crystal	space group	system	theory	energy relative to the unstrained structure [meV/atom]	average of the two in-plane principal stresses (tension taken as positive) [GPa]
Ni4Cu5Sn3	P3m1	+1% biaxial strain in the (11-20) plane	PET-OMat-S (machine-learned potential)	1.707	1.980
Co4ZnSi3	R3	-1.6% biaxial strain in the (0001) plane	SevenNet-l3i5 (machine-learned potential)	6.150	-5.552